r2SCAN+rVV10 with HSE06 band edges run on film of tantalum nitride (11-20) [P-62m] on magnesium oxide (100) [Fm-3m] (remark: this method failed a lab check: a barrier's change between two metals on one substrate) finished: n-type SBH = 4.56 eV, p-type SBH = 2.13 eV